DFT results

crystal & symmetry & case & functional & result \\
\hline
LiMgNiZnGa$_{2}$ & P3m1 & - & Meep, on r²SCAN & wire-grid polarisation extinction ratio for 248 nm light 19.3 dB; wire-grid polarizer transmittance at 248 nm 51 % \\
MgGa$_{2}$GeN$_{4}$ & I$\bar{4}$2m & - & DFT-HSE06 & largest eigenvalue of the κ$_{l}$ tensor at 300 K (HSE06 + BTE) 91.94 W m-1 K-1 \\
SmNiTl & P$\bar{6}$2m & element: Ni & PBEsol, harmonic & lowest zone-centre optic phonon wavenumber calculated with PBEsol (negative when imaginary) 61 cm⁻¹; ω$_{max}$(Γ) (PBEsol, no NAC) 173 cm⁻¹; PBEsol-calculated frequency of the lowest-lying cell-doubling phonon (negative for an unstable mode) 39 cm⁻¹; PBEsol frequency of the most unstable phonon mode (negative, or 0 if no mode is unstable) 0 cm⁻¹; maximum phonon frequency (PBEsol) 183 cm⁻¹; centroid of the PBEsol phonon density of states 104 cm⁻¹ \\
ordered Hf$_{0.25}$Ti$_{0.75}$O$_{2}$ & P2/c & - & DFT-HSE06 & net magnetization 0.00 μB/atom \\
Pd3InSn & Cmcm & - & r²SCAN, with independent particles & thin-film extinction coefficient (k) at λ = 365 nm 1.84; real part of the film's complex refractive index at 365 nm 1.97 \\
TiWB2 & Amm2 & - & DFT-r2SCAN & V/N 10.2 Å³/atom \\
YIr$_{2}$B$_{2}$C & I4/mmm & - & DFT-r2SCAN & E$_{f}$ -0.64 eV atom⁻¹ \\
SrMgMn(PO$_{4}$)$_{2}$ & P$\bar{1}$ & - & r²SCAN+U & calculated smallest valence-to-conduction band separation at the same k-point 4.24 eV \\
CdSc$_{2}$S$_{4}$ & Fd$\bar{3}$m & - & DFT-r2SCAN & bulk modulus K 77 GPa \\
K3BrCl2 & P-3m1 & - & the Bethe-Salpeter equation for an X-ray absorption spectrum (on r²SCAN's bands) & Bethe–Salpeter Cl 1s photoabsorption cross section at the lowest-energy peak 0.31 Mb \\
Cu2MgSnTe4 & I-42m & - & DFT-r2SCAN & E$_{f}$ -0.39 eV atom⁻¹ \\
LaScS$_{3}$ & Pnma & - & DFT-r2SCAN & shear modulus 38 GPa; Young's modulus (Y) 99 GPa \\
Y$_{3}$ZrN$_{4}$ & Cmmm & - & DFT-r2SCAN & ρ(300 K) 16.5 μΩ cm \\
Dy$_{2}$Ni$_{12}$As$_{7}$ & P$\bar{6}$ & - & DFT-r2SCAN & transport spin polarization (negative if minority spins dominate) 0.00 %; minimum plasma frequency over all directions 1.30 eV; free-carrier plasma frequency along the direction where it is highest 2.84 eV; ρ × λ 28.0 10⁻¹⁶ Ω m²; ρλ figure of merit along the optimum axis 14.7 10⁻¹⁶ Ω m²; ρ × λ (worst-case axis) 51.4 10⁻¹⁶ Ω m² \\
In$_{6}$Se$_{7}$ & P2$_{1}$/m & - & DFT-PBEsol & E$_{f}$ -0.48 eV atom⁻¹ \\
CsK(BH$_{4}$)$_{2}$ & R$\bar{3}$m & - & DFT-r2SCAN & net magnetization 0.00 μB/atom \\